DFT results

Sr3SSe2 (space group Immm), (010) surface, 9.2 Å film
functional: GW (G0W0@r²SCAN)
calculated band gap: 4.45 eV

As4Ga3In3P2 (space group Pm)
functional: r²SCAN
volume: 24.6 Å³ per atom